First-principles data

amorphous InGaZnO4 with a low mass density of 5.53 g cm⁻³, O atom (bonded to 1 Ga and 3 Zn; 3.51 Å from the defect) at an O vacancy holding one H (charge -1; as H on metal; the missing O was bonded to 1 In, 1 Ga and 1 Zn; nearest metals Ga at 1.8 Å, Zn at 1.9 Å, In at 2.6 Å, Ga at 2.8 Å and Ga at 3.4 Å); LAK on r²SCAN geometries (remark: such values missed their lab check; a learned potential made the glass; metals trap two of the electrons, and in HSE06 such forms are almost never as stable as charge +1); ¹⁷O quadrupole coupling constant (C_Q): -4.10 MHz